Calculated properties

| Crystal | Symmetry | System | Method | Remark | Result |
|---|---|---|---|---|---|
| NaTl8YTe6 | I4/m, #87 | - | r2SCAN+rVV10 | - | net magnetic moment μ 0.00 μB per atom |
| delta′-strontium metasilicate | P21/c, #14 | - | r2SCAN (on a learned potential's structures, which DFT didn't relax again where its forces were small, with any size correction from that potential's own relaxations) | - | migration energy E_m of Cu_i along the easiest route 1.05 eV |
| SrRuO4 | I41/a, #88 | - | r²SCAN | - | density 4.80 g/cm³; energy relative to competing phases -2 meV per atom; cohesive energy 5.05 eV/atom |
| MoFe3B4 | Pmmn, #59 | - | r²SCAN | - | density 7.29 g/cm³; energy relative to competing phases 34 meV per atom; cohesive energy 5.85 eV/atom; D(E_F) 0.47 per eV per atom |
| Mg4Ta6Mo6In2C9 | C2/m, #12 | - | r²SCAN | - | rigidity modulus 75 GPa; modulus of elasticity 195 GPa |
| NbAl12(0001) slab | R-3, #148 | - | RPBE | - | RPBE-calculated nitrogen adsorption energy ΔE_N* -1.13 eV |
| YBiW2N6(11-20) slab | R3, #146 | - | r²SCAN | - | E_surf 1.23 J/m² |
| BaBi3 | Pm-3m, #221 | interstitial hydrogen | r2SCAN+rVV10 | in a cell of 8 atoms | E_bind (single H interstitial) -0.68 eV; excess volume of the cell with one added H atom over the pristine cell 6.0 Å^3 |
| ordered ZnIn0.5Ga0.5AlSnN4 | Pc, #7 | - | DD-RSH-CAM with spin-orbit coupling | - | theoretical E_g 2.71 eV |
| silver metagermanate | P212121, #19 | neutral oxygen vacancy, in the oxygen-rich limit | r²SCAN | - | E_form 2.13 eV |
| Zr4NbC5 | I4/m, #87 | - | r²SCAN | - | rigidity modulus 187 GPa; modulus of elasticity 447 GPa |
| LiBaAl3N4 | P-1, #2 | - | HSE06 | - | net magnetic moment μ 0.00 μB per atom |
| NiPdP4 | P-1, #2 | - | HSE06 | - | theoretical smallest direct gap 1.27 eV; theoretical band gap including spin-orbit coupling 0.85 eV |
| Ti2Ga5Ge | P-4m2, #115 | - | PBEsol | - | average volume per atom 15.2 A^3/atom |
| TaW4(215) slab | I4/mmm, #139 | - | r²SCAN | - | WF 4.20 eV |
| CuReN2 | P-6m2, #187 | - | r²SCAN | - | net magnetic moment μ 0.00 μB per atom |
| SrZn7Ge8As16 | P-4 | - | HSE06 | - | average volume per atom 23.8 A^3/atom |
| Dy2Mo3O12 | P-421m, #113 | - | r²SCAN | - | formation energy from the elements -2.73 eV/atom |
| HfRu3C | Pm-3m, #221 | - | r²SCAN | - | rigidity modulus 175 GPa; modulus of elasticity 436 GPa |
| TiCoRu2Al2 | P3m1, #156 | - | r²SCAN | - | square root of the Fermi-surface average of v_F² 4.16 10⁵ m/s; plasma frequency ω_p along a 3.74 eV; plasma frequency along the b axis 3.74 eV; c-axis plasma frequency 3.10 eV |
| Lu3Hf2N4 | P-3m1 | - | r²SCAN | - | average volume per atom 14.0 A^3/atom |
| NaSrPd4Si4 | P4/mmm, #123 | - | revTPSS | - | net magnetic moment μ 0.00 μB per atom |
| InAlO3 | Pnma, #62 | - | a search for surface states (r2SCAN) | - | theoretical in-gap extent of unoccupied surface states below the bulk CBM 0.00 eV; theoretical intrusion of filled surface bands into the bulk gap 0.01 eV; theoretical total in-gap energy width of surface states 0.01 eV |
| BiSbO3 | P21/c, #14 | - | r²SCAN | - | average volume per atom 17.6 A^3/atom |
| K2Ba6Ge4Te5(010) slab | C2, #5 | - | r2SCAN+rVV10 | - | E_surf 0.45 J/m² |
| CaMn2(P2O7)2 | P1, #1 | - | r2SCAN+U | - | net magnetic moment μ 0.00 μB per atom |
| Ba3GaN3 | C2/m | - | HSE06 | - | theoretical E_g 1.93 eV |
| LiInHf2S6 | I41/amd, #141 | - | r2SCAN+rVV10 | - | B_0 56 GPa |
| ordered HfGe0.5Si1.5 | Pmmn, #59 | - | r²SCAN | - | average volume per atom 16.6 A^3/atom |
| Ba3Sc4O9 | R-3 | (01-15) surface | r2SCAN+rVV10 | - | E_surf 1.36 J/m² |
| KY3Te4 | R-3m | - | r2SCAN+rVV10 | - | B_0 44 GPa |
| YCu3Al4O12 | Im-3 | - | r²SCAN | the crystal is unstable | reaction energy for O2 evolution -0.01 eV per molecule |